Simulation summary

## the reaction cyclo[CH(O)CHCH2CHCHCH]* + O* → cyclo[CCH(O)CHCH2CHCH]* + OH* on Ir(211)
harmonic transition-state theory on r²SCAN+rVV10//rev-vdW-DF2 results
remark: the same calculation in rev-vdW-DF2 missed its lab check on barriers
log10 of the forward rate constant in s⁻¹ (200 °C, per site at unit coverages): -3.9
log10 of the forward rate constant in s⁻¹ (300 °C, per site at unit coverages): -0.9
log10 of the forward rate constant in s⁻¹ (400 °C, per site at unit coverages): 1.2
log10 of the backward rate constant in s⁻¹ (300 °C, per site at unit coverages): 0.7

## C$_2$H$_6$(ads) → 2 CH$_3$(ads) on Al$_3$Ti(110) with Al termination
harmonic transition-state theory on optB88-vdW//rev-vdW-DF2 results
remark: the same calculation in rev-vdW-DF2 missed its lab check on barriers
log10 of the forward rate constant in s⁻¹ (200 °C): -15.5
log10 of the forward rate constant in s⁻¹ (300 °C): -10.7
log10 of the forward rate constant in s⁻¹ (400 °C): -7.4
log10 of the backward rate constant in s⁻¹ (300 °C, per site at unit coverages): -8.0
log10 of the reaction probability per collision from the gas (300 °C): -22.4

## reaction Al(C2H5)2(acac)* → Al(C2H5)(acac)* + C2H5* on Al-terminated θ-CuAl2(001), acac: acetylacetonate
harmonic transition-state theory on r²SCAN+rVV10//rev-vdW-DF2 results
remark: the same calculation in rev-vdW-DF2 missed its lab check on barriers
log10 of the forward rate constant in s⁻¹ (200 °C): 8.0
log10 of the forward rate constant in s⁻¹ (300 °C): 8.9
log10 of the forward rate constant in s⁻¹ (400 °C): 9.5
log10 of the backward rate constant in s⁻¹ (300 °C, per site at unit coverages): 5.8
log10 of the reaction probability per collision from the gas (300 °C): 0.0

## SiHI_ads → SiH_ads + I_ads on silicon-terminated TaSi$_2$(10$\bar{1}$2)
harmonic transition-state theory on r²SCAN+rVV10//rev-vdW-DF2 results
remark: the same calculation in rev-vdW-DF2 missed its lab check on barriers
log10 of the forward rate constant in s⁻¹ (200 °C): 7.1
log10 of the forward rate constant in s⁻¹ (300 °C): 8.0
log10 of the forward rate constant in s⁻¹ (400 °C): 8.7

## reaction Al(CH3CH(CH2)CH3)2(N(CH3)2)* → Al(CH3CH(CH2)CH3)(N(CH3)2)* + CH3CH(CH2)CH3* on Al-terminated γ-TiAl(110)
harmonic transition-state theory on optB88-vdW//rev-vdW-DF2 results
remark: the same calculation in rev-vdW-DF2 missed its lab check on barriers
log10 of the forward rate constant in s⁻¹ (200 °C): 11.5
log10 of the forward rate constant in s⁻¹ (300 °C): 11.7
log10 of the forward rate constant in s⁻¹ (400 °C): 11.8
log10 of the backward rate constant in s⁻¹ (300 °C, per site at unit coverages): 8.0
log10 of the reaction probability per collision from the gas (300 °C): 0.0

## AlH$_2$(ads) → AlH(ads) + H(ads) on RhAl(110) with mixed Al/Rh termination
harmonic transition-state theory on RPBE//rev-vdW-DF2 results
log10 of the forward rate constant in s⁻¹ (200 °C): 13.0
log10 of the forward rate constant in s⁻¹ (300 °C): 13.0
log10 of the forward rate constant in s⁻¹ (400 °C): 13.1
log10 of the backward rate constant in s⁻¹ (300 °C, per site at unit coverages): 12.7

## Al(N(CH$_3$)$_2$)(Me-amd) dissociation to Al(N(CH$_3$)$_2$) + Me-amd on CoAl(110) (Al/Co-terminated, all species adsorbed), Me-amd: N,N'-dimethylacetamidinate
harmonic transition-state theory on r²SCAN+rVV10//rev-vdW-DF2 results
remark: the same calculation in rev-vdW-DF2 missed its lab check on barriers; the slab's lower magnetic state isn't used
log10 of the forward rate constant in s⁻¹ (200 °C): 6.9
log10 of the forward rate constant in s⁻¹ (300 °C): 7.7
log10 of the forward rate constant in s⁻¹ (400 °C): 8.3
log10 of the backward rate constant in s⁻¹ (300 °C, per site at unit coverages): 8.0

## the reaction SiH2F2* → SiHF2* + H* on Mo(110)
harmonic transition-state theory on r²SCAN+rVV10//rev-vdW-DF2 results
remark: the same calculation in rev-vdW-DF2 missed its lab check on barriers; it probably has a faster way to split
log10 of the forward rate constant in s⁻¹ (200 °C): 12.9
log10 of the forward rate constant in s⁻¹ (300 °C): 12.9
log10 of the forward rate constant in s⁻¹ (400 °C): 12.9
log10 of the backward rate constant in s⁻¹ (300 °C, per site at unit coverages): 10.6
log10 of the reaction probability per collision from the gas (300 °C): 0.0

## the reaction NH3* + F* → NH2* + HF* on W(110)
harmonic transition-state theory on optB88-vdW//rev-vdW-DF2 results
remark: the same calculation in rev-vdW-DF2 missed its lab check on barriers; a lower minimum lies just before the saddle
log10 of the forward rate constant in s⁻¹ (200 °C, per site at unit coverages): 1.3
log10 of the forward rate constant in s⁻¹ (300 °C, per site at unit coverages): 3.2
log10 of the forward rate constant in s⁻¹ (400 °C, per site at unit coverages): 4.4

## BF* → B* + F* on Rh(111)
harmonic transition-state theory on optB88-vdW//rev-vdW-DF2 results
remark: the same calculation in rev-vdW-DF2 missed its lab check on barriers
log10 of the forward rate constant in s⁻¹ (200 °C): -14.4
log10 of the forward rate constant in s⁻¹ (300 °C): -9.6
log10 of the forward rate constant in s⁻¹ (400 °C): -6.3
log10 of the backward rate constant in s⁻¹ (300 °C, per site at unit coverages): 7.9

## the reaction Cu(iPr-amd)* + H* → Cu* + HiPr-amd* on Cu(111), HiPr-amd: N,N'-diisopropylacetamidine, iPr-amd: N,N'-diisopropylacetamidinate
harmonic transition-state theory on rev-vdW-DF2 results
remark: this method missed its lab check on barriers; the saddle is only one stage's, and another may be higher; DFT didn't follow the whole path
log10 of the forward rate constant in s⁻¹ (200 °C, per site at unit coverages): 5.3
log10 of the forward rate constant in s⁻¹ (300 °C, per site at unit coverages): 6.7
log10 of the forward rate constant in s⁻¹ (400 °C, per site at unit coverages): 7.6
log10 of the backward rate constant in s⁻¹ (300 °C, per site at unit coverages): 7.1

## reaction Ti(cyclo[CCHCHCHCH])(Cp)* → Ti(Cp)* + cyclo[CCHCHCHCH]* on Si-terminated C49-TiSi2(021) (axes a < c < b)
harmonic transition-state theory on rev-vdW-DF2 results
remark: this method missed its lab check on barriers; the surface itself rearranges
log10 of the forward rate constant in s⁻¹ (200 °C): 1.3
log10 of the forward rate constant in s⁻¹ (300 °C): 3.4
log10 of the forward rate constant in s⁻¹ (400 °C): 4.8
log10 of the backward rate constant in s⁻¹ (300 °C, per site at unit coverages): 4.2